{"compound": "NbAs", "space_group": "I4_1md", "system": "free-standing (100) slab, 0.52 nm thick,, 3 atomic layers", "method": "RPBE on rescaled r²SCAN geometries", "remark": "not checked against measurements", "excess energy over the bulk crystal (0 K) [eV/atom]": 0.883, "excess energy per nominal surface area (0 K) [J/m²]": 2.05}
{"compound": "gas-phase dissociative electron attachment e⁻ + GeH3(tBu) → GeH3⁻ + tBu", "method": "r²SCAN-D4//ωB97X-D3(BJ)", "remark": "not checked against measurements", "thermochemical threshold energy at 0 K [eV]": 1.05}
{"compound": "isolated Zn atom dissolved in borosilicate glass (B/Si = 4/15)", "system": "charge +1, Fermi level at mid-gap, mean over cells' lowest sites", "method": "r2SCAN", "remark": "not checked against measurements; the glass is a bond-switching model", "solution energy (against bulk Zn) [eV]": 2.21, "solution energy (against a free Zn atom) [eV]": 0.74}
{"compound": "dehydrated a-SiO2 surface carrying free OH groups (1.4 per nm²) alongside strained, exposed Si atoms", "system": "surface O atom (bonded to Si, and to Si of the adsorbate; 0.8 Å below the adsorbate-free surface's top heavy atom) beside reacted SiH2I2 (split into HI2Si (on O) and H (on Si)), coverage 0.69 per nm²", "method": "PBEsol ΔSCF on r²SCAN+rVV10 geometries", "remark": "its lab check passed, but had no case like this; one small patch, and a learned potential made the glass; the surface is metastable, as it has a lower form; other products may be lower", "core-level O 1s binding energy (from the vacuum level of the adsorbate-free surface, calibrated to one measured line) [eV]": 537.84, "core-level O 1s binding-energy shift (relative to the substrate's own line) [eV]": -0.34}
{"compound": "amorphous Ga-Zn mixed oxide with a molar Ga-to-Zn ratio of 1:2", "system": "O atom (bonded to 2 Ga and 1 Zn; 3.49 Å from the defect) at an O vacancy (charge +2; the missing O was bonded to 4 Zn; nearest metals Zn at 2.2 Å, Zn at 2.6 Å, Zn at 3.0 Å, Ga at 3.1 Å and Zn at 3.2 Å)", "method": "HSE06 on r²SCAN geometries", "remark": "such values missed their lab check; a learned potential made the glass; the sign means little, as η is near 1", "quadrupole coupling C_Q of ¹⁷O [MHz]": -4.06}
{"compound": "amorphous 5:1:6 indium-gallium-zinc oxide", "system": "O atom (bonded to 1 Ga and 2 Zn; to 1 In, 1 Ga and 2 Zn without the defect; 2.92 Å from the defect) at an O vacancy (charge +2; the missing O was bonded to 1 In, 1 Ga and 1 Zn; nearest metals Zn at 2.4 Å, Ga at 2.7 Å, In at 2.8 Å, Zn at 3.2 Å and Zn at 3.3 Å)", "method": "r2SCAN", "remark": "not checked against measurements; a learned potential made the glass; without the cell's charged background, about 0.2 eV higher per unit of positive charge; with the core hole its sign may differ", "initial-state O 1s binding-energy shift (relative to its element's mean in the defect-free film) [eV]": 0.08, "initial-state O 1s binding-energy shift (relative to the same atom without the defect) [eV]": -0.16}
{"compound": "otherwise H-terminated Ge(110)", "system": "reaction SiHCl3(g) → SiCl3* + H* (dissociative adsorption) at two bonded surface atoms (bare Ge and bare Ge), 1.36 nm² cell", "method": "transition-state theory on HSE06-D3(BJ)//r²SCAN+rVV10", "remark": "r2SCAN+rVV10 missed its lab check on barriers", "log10 of the rate of crossing the barrier in s⁻¹ (from the gas at 1 Torr, per free site, 300 °C)": -2.4, "log10 of the rate of crossing the barrier in s⁻¹ (from the gas at 1 Torr, per free site, 400 °C)": -1.9, "log10 of the rate of crossing the barrier in s⁻¹ (from the gas at 1 Torr, per free site, 500 °C)": -1.5, "log10 of the rate constant of crossing the barrier in s⁻¹ (from the adsorbed state, 300 °C)": 4.1, "log10 of the rate constant of crossing the barrier in s⁻¹ (from the adsorbed state, 400 °C)": 5.2, "log10 of the rate constant of crossing the barrier in s⁻¹ (from the adsorbed state, 500 °C)": 6.0}
{"compound": "reaction SiN(CH3)2* → N(CH3)2* + Si* on Si-terminated PtSi(011) (axes b < a < c)", "method": "rev-vdW-DF2", "N-Si distance in the transition state (breaking bond) [Å]": 2.75, "magnitude of the transition state's imaginary frequency (rigid slab) [cm-1]": 116, "net Bader charge on the adsorbate in the transition state [e]": -0.09, "zero-point correction to the forward barrier [eV]": -0.03}
{"compound": "the reaction PF* → F* + P* on Rh(211)", "method": "harmonic transition-state theory on r²SCAN+rVV10//rev-vdW-DF2", "remark": "the same calculation in rev-vdW-DF2 missed its lab check on barriers; the slab's lower magnetic state isn't used", "log10 of the forward rate constant in s⁻¹ (200 °C)": 2.7, "log10 of the forward rate constant in s⁻¹ (300 °C)": 4.5, "log10 of the forward rate constant in s⁻¹ (400 °C)": 5.8, "log10 of the backward rate constant in s⁻¹ (300 °C, per site at unit coverages)": 4.0}
{"compound": "gaseous Zr(NEt2)", "system": "name: (diethylamido)zirconium", "method": "PBE0-D3(BJ)//ωB97X-D3(BJ)", "remark": "not checked against measurements; a ground state's spin is unsure", "vertical ionization energy [eV]": 5.48, "adiabatic ionization energy (the cation is rearranged) [eV]": 5.29, "vertical electron affinity [eV]": 0.44, "adiabatic electron affinity [eV]": 0.56}
{"compound": "HfO2/SiO2 on a (001)-oriented silicon substrate", "system": "Si atom (bonded to 1 H at 1.73 Å and 4 Si at 2.33 to 2.52 Å; bonded to the added H; 7.4 Å into the Si from the Si/SiO2 interface at the channel's upper face) at interstitial H (charge -1; 7.4 Å into the Si from the Si/SiO2 interface at the channel's lower face) in a stack", "method": "HSE06 ΔSCF", "remark": "atoms' shifts narrowly missed their lab check; one small model of the interface; the frozen core made Si's shifts 12% too large in test molecules", "core-level Si 2p binding-energy shift (relative to the mean line inside the Si without the defect) [eV]": -0.44}
{"compound": "amorphous 2:3:1 indium-gallium-zinc oxide", "system": "Ga atom (bonded to 5 O; 2.82 Å from the defect) at interstitial H (charge -1; as H on metal; nearest metals Zn at 1.6 Å, Ga at 1.9 Å, Zn at 2.3 Å, Ga at 2.8 Å and Ga at 3.0 Å)", "method": "r2SCAN", "remark": "not checked against measurements; a learned potential made the glass; usually not the lowest form at this charge; without the cell's charged background, about 0.2 eV higher per unit of positive charge; with the core hole its sign may differ", "initial-state Ga 1s binding-energy shift (relative to its element's mean in the defect-free film) [eV]": -0.13, "initial-state Ga 1s binding-energy shift (relative to the same atom without the defect) [eV]": -0.55}
{"compound": "cyclo[CCHCHCHCH] ring adsorbed on the Si-terminated TiSi2(111) surface (C54 structure)", "method": "r²SCAN+rVV10//rev-vdW-DF2", "remark": "the same calculation in rev-vdW-DF2 missed its lab check; the surface itself rearranges", "formation energy (against CH4(g) and H2(g)) [eV]": 6.45}
{"compound": "GaN in the NaCl (B1) structure containing 16.7% erbium on the metal sites", "system": "stress-free, one quasi-random Ga40Er8N48 cell", "method": "r²SCAN+rVV10", "effective coordination number of Ga": 4.6, "mean bond length of Ga [Å]": 2.050, "effective coordination number of Er": 5.7, "mean bond length of Er [Å]": 2.338, "effective coordination number of N": 4.5, "mean bond length of N [Å]": 2.077}
{"compound": "one adsorbed Mo atom on an Ag(110) substrate", "method": "transition-state theory on RPBE with r²SCAN+rVV10's prefactor", "remark": "the same calculation in r2SCAN+rVV10 missed its lab check on barriers; the adatom is metastable, as it's lower once it enters or rearranges the surface; the prefactor is assumed, and may be tenfold off; only a scale, as the barrier is under 3 kT", "rate per path of exchange with a surface atom (400 °C) [s⁻¹]": 3.1e+11}
{"compound": "perovskite SrTiO3 with 1 Zr for Ti in 4 formula units", "system": "(111) film at +2% biaxial strain, space group P1, pseudocubic axes a ≤ b ≤ c", "method": "LDA", "remark": "the same calculation in r2SCAN+rVV10 missed its lab check; for one orientation of the dopants; the cell is polar, so this may be a frozen ferroelectric's response; r2SCAN+rVV10 missed a lab check of how strain shifts anatase's soft mode; omits the quantum motion that keeps real SrTiO3 non-polar", "soft-mode frequency along a [cm-1]": 50, "soft-mode frequency along b [cm-1]": 117, "soft-mode frequency along c [cm-1]": 146, "soft-mode share of the ionic permittivity along a": 0.22, "soft-mode share of the ionic permittivity along b": 0.28, "soft-mode share of the ionic permittivity along c": 0.14}